First-principles data

VRh in Cmmm, (001) in-plane biaxial strain of -1% | PET-OMat-S (machine-learned potential) | strain energy 3.322 meV per atom | average in-plane stress (tensile positive) -3.937 GPa